crystal; space group; system; functional; remark; result
Ti,C-codoped wurtzite Al0.67Sc0.33N with 2.08% of the cation sites occupied by Ti and 2.08% of the anion sites by C; -; relaxed lattice parameters and positions (zero stress), one Al31Sc16TiCN47 SQS, no configurational averaging; DFT (PBEsol); not checked against measurements; "lattice constant a 3.280 Å; lattice constant c 4.955 Å"
aqueous conversion of [Ti(C3H2O4)(OH)3(H2O)]⁻ (distorted octahedral, singlet, ligand bound by 2 carboxyl O) to [Ti(C3H2O4)(OH)3]⁻ (trigonal bipyramidal, singlet, ligand bound by 2 carboxyl O); -; "balanced by liquid water; ligand, in any protonation state: malonate"; LC-ωPBE-D3(BJ)/SMD//B3LYP-D4 with no outer waters; not checked against measurements; standard Gibbs energy change at 25 °C -1.6 kJ/mol
the gas-phase dissociation (CF3)2CO → CF3CO + CF3; -; parent molecule: hexafluoroacetone; PBE0-D3(BJ)//ωB97X-D3(BJ); not checked against measurements; bond dissociation energy at 0 K 3.34 eV
the gas-phase dissociative ionization e⁻ + TeCl(OMe) → TeCl⁺ + OCH3 + 2 e⁻; -; -; r²SCAN-D4//ωB97X-D3(BJ); not checked against measurements; thermochemical threshold energy at 0 K 10.83 eV
β-gallium(III) oxide; No. 12; N_{O}-V_{Ga}, charge +4, at a 4-fold site of Ga and a 4-fold site of O, C1 but nearly Cs symmetry, local vibrational mode: the 2nd highest of 3; DFT (r2SCAN); its lab check passed, but had no case like this; "harmonic wavenumber 1343 cm-1; harmonic wavenumber (¹⁵N in place of ¹⁴N at the defect's N) 1309 cm-1"
O vacancy decorated with 2 F atoms near the amorphous HfO2/amorphous In3GaZn2O8 interface; -; 0.0 Å from interface 2 on the amorphous HfO2 side; hybrid DFT (HSE06); "one site in one model; includes a wider rearrangement of the stack; a lower structure may be missing; not checked against measurements"; "passivation reaction energy (negative if exothermic) exchanging atoms with F2 molecules (Fermi level at mid-gap of amorphous In3GaZn2O8) -4.65 eV; passivation reaction energy (negative if exothermic) from 2 HF, releasing H2 (Fermi level at mid-gap of amorphous In3GaZn2O8) 1.16 eV"
Ge(100)-(2×1), with one Cl on each dimer atom; -; "etch step (*Ge)GeCl3 + *Ge-Cl → *Ge-*Ge + GeCl4(g), where the two that stay were already bonded before the step (GeCl4 leaving, with a neighbour's Cl; once the site has reacted with 2 Cl2), 1.28 nm² cell"; rev-vdW-DF2//r²SCAN+rVV10; "r2SCAN+rVV10 missed its lab check on barriers; includes the strain of a crowded layer"; "activation barrier 0.21 eV; reverse barrier (from the adsorbed products) 0.57 eV"
the reaction SiF2CH3* → CH3* + SiF2* on Ir(111); -; -; optB88-vdW//rev-vdW-DF2; not checked against measurements; reaction energy (each species adsorbed separately) -0.21 eV
the reaction CHOH* → CH* + OH* on Si-terminated Mo5Si3(110); -; -; harmonic transition-state theory on RPBE//rev-vdW-DF2; -; "log10 of the forward rate constant in s⁻¹ (200 °C) 12.8; log10 of the forward rate constant in s⁻¹ (300 °C) 12.8; log10 of the forward rate constant in s⁻¹ (400 °C) 12.9; log10 of the backward rate constant in s⁻¹ (300 °C, per site at unit coverages) -0.6"
amorphous In-Ga-Zn oxide (In:Ga:Zn = 2:1:1); -; "Zn atom (neighbours O at 1.87, 2.06, 2.20 and 2.20 Å; H at 1.90 Å; nearest metal Ga at 2.85 Å; 1.9 Å from the defect) at an O vacancy holding two H (charge 0; as two H on metals; the missing O was bonded to 2 In and 2 Zn; nearest metals Zn at 2.0 Å, In at 2.1 Å, In at 2.2 Å, Zn at 2.5 Å and Zn at 3.4 Å)"; DFT (r2SCAN); "such values missed their lab check; a learned potential made the glass"; "quadrupole coupling C_Q of ⁶⁷Zn -31.7 MHz; field-gradient asymmetry η 0.86"
titanium aluminide; No. 123; isolated [001] wire in vacuum, 0.63 nm in diameter,, indices of the four-atom cell, 8 atoms per repeat, as Al4Ti4; RPBE on rescaled r²SCAN geometries; -; "largest atomic magnetic moment 1.09 μB; lowest atomic magnetic moment (negative if opposed to the largest) -0.03 μB; net sum of the atomic magnetic moments (per 8-atom cell) 3.25 μB"
aqueous cleavage of the Ga-O bond of [Ga(OH)3-OSi(OH)3]⁻ (a cluster model of a silicate of Ga) by H2O2 (keeping its O-O bond); -; pathway with the entering group first bound to the metal, at 1 M etchant with 3 more explicit waters; ωB97M-V/C-PCM//B3LYP-D4; "this method missed its lab check; the change with temperature is unreliable; the metal has fewer neighbors than in many solids, so may react far more easily than its film; the metal may hold too few waters; ωB97M-V's barriers on metals are below measured ones; forms with a further bridge, which can be much lower, were left out"; log10 of the Eyring rate per bond in s⁻¹ (80 °C, 1 mol/L of etchant) 2.2
*Al(CH3)3Cl → *Al(CH3)2Cl + *CH3 on the Al-terminated (100) facet of RuAl; -; -; r²SCAN+rVV10//rev-vdW-DF2; "this method puts whole depositions too far uphill; an adsorbate has partly split"; reaction energy (each species adsorbed separately) -0.07 eV
a-Ga-Zn-O (cation ratio Ga:Zn = 1:1); -; "Zn atom (with a share of the trapped electrons; neighbours O at 1.94, 2.03 and 2.20 Å; nearest metal Ga at 2.57 Å; 1.75 Å from the defect) at an O vacancy (charge 0; the missing O was bonded to 2 Ga and 2 Zn; nearest metals Zn at 1.7 Å, Ga at 1.8 Å, Ga at 1.8 Å, Zn at 2.6 Å and Zn at 3.1 Å)"; HSE06 on r²SCAN geometries; "such values missed their lab check; a learned potential made the glass"; "quadrupole coupling C_Q of ⁶⁷Zn 20.9 MHz; field-gradient asymmetry η 0.76"
W (110), bare; -; inhibitor layer of iodoethane (bound by EtI → C2H4* + I* + ½ H2), 1.48 nm² periodic slab model; RPBE//r²SCAN+rVV10; "r2SCAN+rVV10 missed its lab check on layers' densities and losses; the first product reacted further"; "reaction energy per added molecule (from 0 to 0.7 per nm²) -1.79 eV; reaction energy per added molecule (from 0.7 to 1.3 per nm²) -1.77 eV; reaction energy per added molecule (from 1.3 to 2 per nm²) -1.62 eV; reaction energy per added molecule (from 2 to 2.7 per nm²) -0.55 eV; reaction energy per added molecule (from 2.7 to 3.4 per nm²) 1.58 eV"
Ca2 In1 N1; No. 63; DFT-r2SCAN optimised structure, a0 < c0 < b0; HSE06 + Boltzmann transport with a constant relaxation time; "the same calculation in r2SCAN missed its lab check on Hall coefficients for a constant mean free path; so anisotropic that a polycrystal's value can lie far from the mean; numerically unsure, as it hardly conducts in one direction"; "ordinary weak-field Hall coefficient at 295 K (negative if electron-like) (field along a) 5.69 ×10⁻¹⁰ m³/C; ordinary weak-field Hall coefficient at 295 K (negative if electron-like) (field along b) 5.54 ×10⁻¹⁰ m³/C; ordinary weak-field Hall coefficient at 295 K (negative if electron-like) (field along c) 7.70 ×10⁻¹⁰ m³/C; ordinary weak-field Hall coefficient at 295 K (negative if electron-like) (averaged over directions) 6.31 ×10⁻¹⁰ m³/C"
a free-standing (001) film of 2 cation layers cut from polar orthorhombic (Pca21) HfO2; -; polar axis c, with 1 × (F⁻ added on the positive face and O replaced by F on the negative face) per 26 Å² cell, faces named by its polarization as cut; r²SCAN on r²SCAN+rVV10 geometries; "not checked against measurements; the film left that phase as it relaxed, and what it became depends on the search"; "excess energy per surface area (mean of both faces, relative to the crystal and free HF and H2O at 0 K) 0.920 J/m²; energy relative to the bulk monoclinic (P21/c) phase and free HF and H2O at 0 K 814.1 meV per cation; vacuum level at the polarization's positive face minus that at its negative face 1.00 eV"
carbon; No. 227; Nb_{C}, 1×10²⁰ cm⁻³ defects in the +1 charge state, Nb displaced from the lattice site on relaxation, without phonon–carrier scattering; r²SCAN + T-matrix and Boltzmann transport; this method missed its lab check on dopants that give free carriers; "mean phonon-defect scattering rate from the force-constant change alone (4 THz) 0.39 ns⁻¹; mean phonon-defect scattering rate from the force-constant change alone (6 THz) 2.1 ns⁻¹; mean phonon-defect scattering rate from the force-constant change alone (8 THz) 7.4 ns⁻¹; mean phonon-defect scattering rate from the force-constant change alone (12 THz) 61 ns⁻¹; mean phonon-defect scattering rate from the force-constant change alone (16 THz) 190 ns⁻¹; mean phonon-defect scattering rate from the force-constant change alone (24 THz) 150 ns⁻¹"
aluminum; No. 225; Ta_Al + O_i defect complex, 108-site cell, d_pair = 2.16 Å, 3 host neighbors in common, CN(O–Al) = 3; DFT (r2SCAN); "not checked against measurements; the interaction reaches far, so further shells and periodic images may matter"; binding energy (positive if they attract) -0.578 eV
Ru (0001), bare; -; "reaction [CHO2]* + Hf(NMe2)4 → NMe2* + [CHO2]Hf(NMe2)3* (Hf(NMe2)4 = tetrakis(dimethylamido)hafnium) at a full inhibitor layer of HCOOH (bound by HCOOH → CHO2* + ½ H2; 7.6 per nm²), lateral cell area 1.57 nm², under 10 Pa of gas"; transition-state theory on optB88-vdW//r²SCAN+rVV10; "not checked against measurements; an inhibitor lifts off the surface, over an unknown barrier; includes a rearrangement of the surface; with estimated vibrations"; "log10 of the net rate per site in s⁻¹, ignoring competing reactions (150 °C) -19.9; log10 of the net rate per site in s⁻¹, ignoring competing reactions (250 °C) -17.4; log10 of the net rate per site in s⁻¹, ignoring competing reactions (350 °C) -15.7"
Ca and Hf co-doped wurtzite AlN (8.33% and 8.33% of cation sites, respectively); -; σ = 0, monodomain, single SQS configuration, Al40Ca4Hf4N48; DFT (LDA); not checked against measurements; "piezoelectric constant e33 1.91 C/m²; piezoelectric constant e31 -0.71 C/m²; piezoelectric constant e15 -0.38 C/m²; piezoelectric constant e31,f of a clamped film -1.56 C/m²"
the reaction SiClN(CH3)2* → SiN(CH3)2* + Cl* on Si/Ti-terminated Ti5Si3(0001); -; -; RPBE//rev-vdW-DF2; "the program warned about an electronic state; its magnetic state may differ from rev-vdW-DF2's"; activation barrier from the adsorbed reactant 1.00 eV
gaseous SH(NEt2); -; name: (diethylamido)hydridosulfur; ωB97M-V//ωB97X-D3(BJ); not checked against measurements; "vertical ionization energy 8.89 eV; adiabatic ionization energy 7.55 eV; adiabatic electron affinity (the anion is in loosely held pieces) 0.19 eV"
the gas-phase reaction ReCp(CO)2(PEt3) → ReCp(CO)2 + PEt3; -; -; a collision-limit estimate on r²SCAN-D4//PBE0-D3(BJ); not checked against measurements; "log10 of an upper bound on the high-pressure rate constant in s⁻¹ (200 °C) -13.2; log10 of an upper bound on the high-pressure rate constant in s⁻¹ (300 °C) -7.3; log10 of an upper bound on the high-pressure rate constant in s⁻¹ (400 °C) -3.2"